Within r2SCAN with HSE06 band edges, a nitrogen vacancy in GaAl2N3 (Cc) (4a position with (x, y, z) = (0.37, 0.41, 0.12)) is found to have an E_ZPL (hole capture, initial charge 0) of 3.60 eV, a relaxation energy E_rel (hole capture, initial charge 0) of 0.72 eV, an average phonon energy ⟨ħω⟩ for hole trapping at a defect of charge 0 of 62 meV, a lower limit on the Huang–Rhys factor for hole capture by a center of charge 0 of 11.6, a ΔEb (classical, nonradiative hole capture, q = 0) of 2.87 eV and an Eem (radiative h⁺ capture, initial charge 0) of 2.88 eV.